Computed values

Q: What does r2SCAN on HSE06 geometries give for a V_Zn-S_O pair in wurtzite OZn (charge +1, spin 1/2, about C1 symmetry, nucleus: O with 3 Zn at 1.94 to 1.96 Å, 2.44 Å from the atom with the most spin)?
A: The electric quadrupole interaction constant eQV_zz/h of O-17 is -2.81 MHz and the spin density integrated over the atom's Voronoi cell is 0.273 electrons.

Task: estimate the DD-PBE0 on HSE06 geometries result for a V_La-Hf_La pair in hexagonal La₂O₃ (P3̄m1) (charge +1, spin 1/2, about C1 symmetry, nucleus: O with 1 O at 1.33 Å and 5 La at 2.75 to 2.95 Å, 1.33 Å from the atom with the most spin) (remark: a lower, rearranged state exists; the sign means little, as η is near 1).
Answer: electric quadrupole interaction constant eQV_zz/h of O-17 -13.6 MHz

Task: estimate the r2SCAN on HSE06 geometries result for a Hᵢ-Ti_Hf pair in polar orthorhombic HfO₂ (Pca2₁) (charge 0, spin 1/2, about C1 symmetry, nucleus: O with 1 Ti at 2.08 Å and 3 Hf at 2.12 to 2.22 Å, 2.08 Å from the atom with the most spin) (remark: the electron may be partly the host's own).
Answer: electric quadrupole interaction constant eQV_zz/h of O-17 -1.03 MHz and spin density integrated over the atom's Voronoi cell 0.017 electrons

Q: What does r2SCAN on HSE06 geometries give for a V_O-Ge_Y pair in bixbyite O₃Y₂ (charge -2, spin 1/2, on the Y site with 6 O at a mean 2.28 Å, about C1 symmetry, nucleus: O with 4 Y at 2.19 to 2.32 Å, 3.43 Å from the atom with the most spin)?
A: The electric quadrupole interaction constant eQV_zz/h of O-17 is -0.91 MHz and the spin density integrated over the atom's Voronoi cell is 0.033 electrons.

Task: estimate the PBEsol on HSE06 geometries result for Mg on Zr's site next to a vacancy of O in monoclinic ZrO2 (P21/c) (charge +1, spin 1/2, on the O site with 3 Zr at a mean 2.09 Å, about C1 symmetry, nucleus: O with 3 Zr at 2.05 to 2.20 Å, 2.6 Å from the atom with the most spin) (remark: this charge is never the stable one; the sign means little, as η is near 1).
Answer: electric quadrupole interaction constant eQV_zz/h of O-17 -1.81 MHz

Q: What does r2SCAN on HSE06 geometries give for an Y_Al-La_Al pair in corundum (Al₂O₃) (charge +2, spin 1, about C1 symmetry, nucleus: O with 2 Al at 1.88 to 1.95 Å, 1 O at 2.14 Å, 1 La at 2.22 Å and 1 Y at 2.26 Å, 6.04 Å from the atom with the most spin)?
A: The electric quadrupole interaction constant eQV_zz/h of O-17 is -5.69 MHz and the spin density integrated over the atom's Voronoi cell is 0.379 electrons.

Task: estimate the DD-PBE0 on HSE06 geometries result for W on Hf's site in HfZrO4 (Pc) (polar orthorhombic phase, Hf and Zr in alternate (001) planes, charge -2, spin 1, about C1 symmetry, nucleus: O with 2 Zr at 1.99 to 2.10 Å and 1 W at 2.07 Å, 2.07 Å from the atom with the most spin) (remark: this charge is never the stable one; the sign means little, as η is near 1).
Answer: electric quadrupole interaction constant eQV_zz/h of O-17 -1.92 MHz

Task: estimate the r2SCAN on HSE06 geometries result for a Zn_Ga-C_O pair in β-Ga₂O₃ (C2/m) (charge 0, spin 1/2, on the Ga site with 4 O at a mean 1.84 Å and the O site with 3 Ga at a mean 1.87 Å, about C1 symmetry, nucleus: O with 1 Zn at 1.95 Å and 3 Ga at 1.97 to 2.02 Å, 2.92 Å from the atom with the most spin).
Answer: electric quadrupole interaction constant eQV_zz/h of O-17 -0.54 MHz and spin density integrated over the atom's Voronoi cell 0.036 electrons

Q: What does r2SCAN on HSE06 geometries give for Al on Ge's site next to P on Ge's site in alpha-quartz GeO2 (P3121) (charge +1, spin 1/2, about C1 symmetry, nucleus: O with 1 Al at 1.71 Å and 1 Ge at 1.73 Å, 2.7 Å from the atom with the most spin) (remark: HSE06, which gave the structure, may spread the hole too far)?
A: The electric quadrupole interaction constant eQV_zz/h of O-17 is -4.75 MHz and the spin density integrated over the atom's Voronoi cell is 0.160 electrons.

Q: What does r2SCAN on HSE06 geometries give for B on Mg's site next to Na on Mg's site in MgO (Fm-3m) (charge -1, spin 1/2, about Cs symmetry, nucleus: O with 5 Mg at 1.96 to 2.05 Å, 2.76 Å from the atom with the most spin)?
A: The electric quadrupole interaction constant eQV_zz/h of O-17 is 1.49 MHz and the spin density integrated over the atom's Voronoi cell is 0.036 electrons.

Q: What does r2SCAN on HSE06 geometries give for a Liᵢ-Hf_Si pair in alpha-quartz O₂Si (P3₂21) (charge 0, spin 1/2, about C2 symmetry, nucleus: O with 2 Si at 1.61 Å, 3.43 Å from the atom with the most spin, mean of 2 alike) (remark: this charge is never the stable one)?
A: The electric quadrupole interaction constant eQV_zz/h of O-17 is -5.31 MHz and the spin density integrated over the atom's Voronoi cell is 0.034 electrons.

Task: estimate the PBEsol on HSE06 geometries result for B on Si's site next to N on O's site in HfSiO4 (I41/amd) (charge -1, spin 1/2, about Cs symmetry, nucleus: O with 1 Si at 1.62 Å and 2 Hf at 2.11 to 2.25 Å, 2.88 Å from the atom with the most spin, mean of 2 alike) (remark: the sign means little, as η is near 1).
Answer: electric quadrupole interaction constant eQV_zz/h of O-17 2.28 MHz

Task: estimate the r2SCAN on HSE06 geometries result for Al on Ti's site next to interstitial H in tetragonal SrTiO3 (I4/mcm) (charge +1, spin 1/2, about C1 symmetry, nucleus: O with 2 Ti at 1.94 to 1.99 Å and 3 Sr at 2.63 to 2.85 Å, 5.25 Å from the atom with the most spin) (remark: some of the distortion may be the host's own).
Answer: electric quadrupole interaction constant eQV_zz/h of O-17 -1.10 MHz and spin density integrated over the atom's Voronoi cell 0.031 electrons

Task: estimate the r2SCAN on HSE06 geometries result for an O_N-C_B pair in c-BN (charge +1, spin 1/2, about C3v symmetry, nucleus: O with 3 B at 1.53 Å, part of the defect, 2.16 Å from the atom with the most spin).
Answer: electric quadrupole interaction constant eQV_zz/h of O-17 7.46 MHz and spin density integrated over the atom's Voronoi cell 0.080 electrons

Q: What does PBEsol on HSE06 geometries give for the P_Si defect in zircon-type O₄SiZr (charge -2, spin 1/2, about C1 symmetry, nucleus: O with 1 P at 1.83 Å and 2 Zr at 2.04 to 2.09 Å, 1.83 Å from the atom with the most spin) (remark: this charge is never the stable one; the sign means little, as η is near 1)?
A: The electric quadrupole interaction constant eQV_zz/h of O-17 is -2.82 MHz.

Q: What does r2SCAN on HSE06 geometries give for Al on In's site next to N on O's site in bixbyite In2O3 (Ia-3) (charge +2, spin 1/2, on the In site with 6 O at a mean 2.19 Å, about C1 symmetry, nucleus: O with 1 Al at 1.96 Å and 3 In at 2.17 to 2.22 Å, 2.82 Å from the atom with the most spin)?
A: The electric quadrupole interaction constant eQV_zz/h of O-17 is -1.13 MHz and the spin density integrated over the atom's Voronoi cell is 0.025 electrons.

Task: estimate the r2SCAN on HSE06 geometries result for the W_Sn defect in rutile O₂Sn (charge +1, spin 1/2, about D2h symmetry, nucleus: O with 3 Sn at 2.06 to 2.08 Å, 3.8 Å from the atom with the most spin, mean of 4 alike) (remark: sensitive to the k-mesh).
Answer: electric quadrupole interaction constant eQV_zz/h of O-17 6.45 MHz and spin density integrated over the atom's Voronoi cell 0.008 electrons

Task: estimate the HSE result for a V_O-Ga_Ti pair in rutile O₂Ti (P4₂/mnm) (charge 0, spin 1/2, about C1 symmetry, nucleus: O with 3 Ti at 1.86 to 2.01 Å, 2.01 Å from the atom with the most spin) (remark: the defect's images may have set the spin's place; the sign means little, as η is near 1).
Answer: electric quadrupole interaction constant eQV_zz/h of O-17 -1.24 MHz and nuclear quadrupole coupling asymmetry η 0.97